r²SCAN, without spin-orbit coupling, over all directions run on aluminum antimonide finished: effective mass of electrons = 0.35 m_0 [experimental value: electron mass 0.39 m_e (zincblende)]
HSE06 with spin-orbit coupling where it matters, over all directions run on BaSnS2 in P2_1/c, no. 14 finished: effective mass of electrons = 0.63 m_0
HSE06 with spin-orbit coupling where it matters, over all directions run on Ba3Ti3O6(BO3)2 in P-62m, no. 189, carriers: electrons finished: effective mass of electrons = 1.17 m_0
HSE06 with spin-orbit coupling where it matters, over all directions run on Ag2ZnSnS4 in I-42m finished: effective mass of electrons = 0.20 m_0
r²SCAN+rVV10, without spin-orbit coupling, over all directions run on ordered ZnTe0.5S0.5 in P-4m2, no. 115 finished: effective mass of electrons = 0.19 m_0
HSE06 with spin-orbit coupling where it matters, over all directions run on ZnIn2SnSb4 in I-42m finished: effective mass of electrons = 0.02 m_0
r²SCAN+rVV10, without spin-orbit coupling, over all directions run on Y2BeO4 in Pnma, no. 62 finished: effective mass of electrons = 0.54 m_0
r²SCAN, without spin-orbit coupling, over all directions run on zinc blende magnesium selenide in F-43m, no. 216 finished: effective mass of electrons = 0.22 m_0
r²SCAN, without spin-orbit coupling, over all directions run on Ca2BeN2 in I4/mmm finished: effective mass of electrons = 0.37 m_0
HSE06 with spin-orbit coupling where it matters, over all directions run on In3AsSe6 in P-1, no. 2 finished: effective mass of electrons = 0.31 m_0
r²SCAN run on lithium tetracyanoborate in P-43m, no. 215 finished: effective mass of electrons = 3.37 m_0
r²SCAN+rVV10, without spin-orbit coupling, over all directions run on ScIn2Cl5 in Pnma, no. 62 finished: effective mass of electrons = 2.54 m_0
HSE06 with spin-orbit coupling where it matters, over all directions run on TlTaCl6 in C2/c, no. 15 finished: effective mass of electrons = 1.71 m_0
HSE06 with spin-orbit coupling where it matters, over all directions run on ZnGaON in Pmc21 finished: effective mass of electrons = 0.21 m_0
HSE06 with spin-orbit coupling where it matters, over all directions run on ordered MgSe0.2S0.8 in I4/mmm, no. 139, carriers: electrons finished: effective mass of electrons = 0.34 m_0
r²SCAN, without spin-orbit coupling, over all directions run on Mg2Ge2As3P in C2 finished: effective mass of electrons = 0.22 m_0
r²SCAN run on germanium finished: effective mass of electrons = 0.06 m_0 [experimental value: electron mass 0.082 m_e (light electrons (smaller of two masses))]
r²SCAN+rVV10, without spin-orbit coupling, over all directions run on SrSc2Te4 in Pnma, no. 62 finished: effective mass of electrons = 0.58 m_0
r²SCAN run on In3AsP2 in Cc finished: effective mass of electrons = 0.06 m_0
HSE06 with spin-orbit coupling where it matters, over all directions run on K2Zn2O3 in P2_1/c, no. 14 finished: effective mass of electrons = 0.32 m_0
r²SCAN run on 6H-silicon carbide finished: effective mass of electrons = 0.50 m_0 [experimental value: electron mass 0.69 m_e (6H)]
r²SCAN+rVV10, without spin-orbit coupling, over all directions run on NaInS2 in R-3m finished: effective mass of electrons = 0.43 m_0
r²SCAN, without spin-orbit coupling, over all directions run on MgSn2O5 in Cmcm, no. 63 finished: effective mass of electrons = 0.30 m_0
HSE06 with spin-orbit coupling where it matters, over all directions run on scheelite strontium tungstate in I4_1/a, no. 88 finished: effective mass of electrons = 3.26 m_0